First-principles data

At the rev-vdW-DF2 on r²SCAN+rVV10 geometries level, the reaction Ge-Se + H2S → Ge-SH + H-Se of one molecule with one Ge-Se bond in a-GeSe2 (mean value for 3 representative bonds) (remark: barely checked against measurements; a learned potential made the glass; probably about 0.2 eV too low, to judge by coupled cluster on molecules) shows an activation barrier (from the molecule's lowest state beside the bond) of 0.61 eV.